## zinc-blende gallium antimonide, interstitial As (As$_\text{i}$)
DD-RSH-CAM results
remark: an unsure finite-size correction; a lower state may be missing; a charge may not be stable; this method missed its lab check on levels
zero phonon line (electron capture at charge 0): 0.52 eV
relaxation energy (electron capture at charge 0): 0.15 eV
mean phonon energy (electron capture at charge 0): 20 meV
lower bound on the Huang Rhys factor (electron capture at charge 0): 7.5
classical barrier to nonradiative capture (electron capture at charge 0): 0.22 eV
emission peak if radiative (electron capture at charge 0): 0.37 eV

## Mn-doped tetragonal (P42/nmc) HfO$_{2}$ with Mn on 9.38% of cation sites and compensating vacancies on 4.69% of O sites, cell and ions relaxed to zero stress, single Hf$_{29}$Mn$_{3}$O$_{61}$ SQS cell
HSE results
remark: not checked against measurements; the tetragonal cell is distorted, and is tetragonal only on average
theoretical band gap (counting any defect levels): 4.2 eV

## gaseous SeO2(OH), name: hydroxodioxoselenium
ωB97M-V//ωB97X-D3(BJ) results
remark: spin-contaminated
O 2p share of the orbital emptied by vertical ionization: 75 %
Se 4p share of the orbital emptied by vertical ionization: 10 %
Se 4s share of the orbital emptied by vertical ionization: 10 %
root-mean-square radius of the orbital emptied by vertical ionization: 1.5 Å

## a single Mg adatom on Ni(111)
transition-state theory on r²SCAN+rVV10 with RPBE's prefactor results
remark: this method missed its lab check on barriers; only a scale, as the barrier is under 3 kT
rate per path of hopping in the easiest direction (25 °C): 3.8e+11 s⁻¹
rate per path of hopping in the easiest direction (100 °C): 5.3e+11 s⁻¹
rate per path of hopping in the easiest direction (250 °C): 7.8e+11 s⁻¹
rate per path of hopping in the easiest direction (400 °C): 9.6e+11 s⁻¹

## S in place of one Ti atom 1.3 Å below the Al-terminated Al3Ti(110) surface, S relaxes off the site
rev-vdW-DF2 results
remark: this method missed its lab check on pure metals; metastable, as the impurity lies lower away from the site
substitution energy (S taken from gaseous H2S minus H2, Ti returned to solid Ti): 0.87 eV
segregation energy (from the like site 4.0 Å deep, negative if this site is favored): -0.37 eV

## H/Si(110) at a coverage of one H on every top-layer Si atom, etch step (*Si)(*SiH)2SiH + CF2(g) → (*Si)(*SiH)SiH-CF2-*SiH (CF2 inserting into the Si-Si chain bond), cell area 1.25 nm²
r²SCAN+rVV10 results
remark: its k-points omit Γ, so the gap may be too wide
theoretical gap of the thin slab with its surface states (before the step): 2.07 eV
theoretical gap of the thin slab with its surface states (at the transition state): 1.58 eV
theoretical gap of the thin slab with its surface states (with the products adsorbed): 2.06 eV

## NH at the S site of a free-standing CdI2-type (1T) HfS$_{2}$ monolayer
rev-vdW-DF2 results
remark: not checked against measurements
formation energy when neutral (from N2 gas, H2 gas and α-S): 0.04 eV

## amorphous InGaZnO$_{4}$ with a low mass density of 5.24 g cm⁻³, In atom (bonded to 6 O; to 5 O without the defect; 2.67 Å from the defect) at an O vacancy holding two H (charge +2; as one H on metal and a hydroxyl; the missing O was bonded to 1 In, 1 Ga and 1 Zn; nearest metals Ga at 1.6 Å, Zn at 2.0 Å, Zn at 3.0 Å, In at 3.0 Å and In at 3.6 Å)
LAK on r²SCAN geometries results
remark: such values missed their lab check, which had only other elements; a learned potential made the glass; the sign means little, as η is near 1
quadrupole coupling C_Q of ¹¹⁵In: 181 MHz